First-principles data

Within r2SCAN+rVV10, body-centered tetragonal In(101) on cubic ScAl3(100), lattice match 4 is found to have a work of separation of 1.61 J/m², a shortest distance across of 2.90 Å and a contact potential of 0.150 eV.
R-3m KNdTe2(10-11) on R3m InSe(0001), fit 2 was studied in r2SCAN+rVV10 with HSE06 band edges (remark: 4f levels left out), where its valence offset (film less substrate) equals 0.800 eV and its conduction offset (film less substrate) equals 1.27 eV.
Within r2SCAN+rVV10 with HSE06 band edges, the cubic Ge(110)/orthorhombic antiperovskite Sr3SiO(100) interface is found to have a valence offset (film less substrate) of -0.00768 eV and a conduction offset (film less substrate) of -0.0200 eV.
the In0.8125Ga0.1875As/InAs0.375P0.625 heterojunction, (001) orientation, at the in-plane lattice constant of GaSb was studied in HSE06 + SOC, where its electron barrier from the first layer into the second equals 0.273 eV, its hole barrier from the first layer into the second equals 0.190 eV, its theoretical first layer's gap equals 0.221 eV and its theoretical second layer's gap equals 0.684 eV.
Within r2SCAN+rVV10 with HSE06 band edges, the orthorhombic PtO2(010)/c-BN(110) interface is found to have a valence offset (film less substrate) of 0.391 eV and a conduction offset (film less substrate) of -3.29 eV.
cubic Rb2S(110) on cubic GaAs(100), lattice match 2 was studied in r2SCAN+rVV10, where its work of separation equals 0.676 J/m², its shortest distance across equals 2.24 Å and its interface dipole equals -1.92 eV.
trigonal BaZnO2(10-12) with a rhombohedral Ni3S2(01-12) overlayer, lattice match 2 was studied in r2SCAN+rVV10 with HSE06 band edges (remark: this method failed a lab check: a barrier's change between two metals on one substrate), where its electron barrier equals 1.02 eV and its hole barrier equals 2.96 eV.
cubic Co2MnSi(110) on cubic LaMg(110), lattice match 2 was studied in r2SCAN+rVV10, where its work of separation equals 2.69 J/m², its shortest distance across equals 2.58 Å and its contact potential equals 1.41 eV.
Within r2SCAN+rVV10, fcc Au(110) on hexagonal MnSb(10-10), lattice match 2 is found to have a work of separation of 1.82 J/m², a shortest distance across of 2.68 Å and a contact potential of 0.382 eV.
Within r2SCAN+rVV10, R-3m TlErS2(0001) on Fd-3m Ge(100) is found to have a work of separation of 0.583 J/m², a shortest distance across of 2.71 Å and an interface dipole of -0.945 eV.
Within r2SCAN+rVV10 with HSE06 band edges, the cubic CoCr2O4(100)/tetragonal BaO2(001) interface is found to have a valence offset (film less substrate) of -0.0774 eV and a conduction offset (film less substrate) of -0.0811 eV.
Al(001) on Li-ended LiAlO2(101) (γ-LiAlO2 structure) was studied in r2SCAN+rVV10, where its spacing equals 1.60 Å.
the hexagonal WSe2(0001)/orthorhombic PtF4(110) interface was studied in r2SCAN+rVV10 with HSE06 band edges, where its valence offset (film less substrate) equals 1.33 eV and its conduction offset (film less substrate) equals -0.561 eV.
the cubic Cu3NbSe4(100)/cubic GaAs(100) interface, lattice match 2 was studied in r2SCAN+rVV10 with HSE06 band edges, where its valence offset (film less substrate) equals -1.63 eV and its conduction offset (film less substrate) equals -0.792 eV.
orthorhombic TiSi(110) on TiO2(101) [I4_1/amd] was studied in r2SCAN+rVV10, where its shortest distance across equals 1.78 Å and its interface dipole equals -0.979 eV.
the 2D heterostructure WTeS/Mo0.75W0.25Te2 was studied in r2SCAN+rVV10, where its binding energy equals 17.8 meV/Å², its spacing equals 3.60 Å and its interface dipole equals 0.129 eV.